Computed values

SevenNet-l3i5 (machine-learned potential) run on tetragonal ZrGeO₄ (P4/nbm) (remark: doubtful: the cell and its end members may not have kept one structure) finished: energy of mixing from GeO2 and ZrO2 in the Pbcn structure = -20.56 meV/atom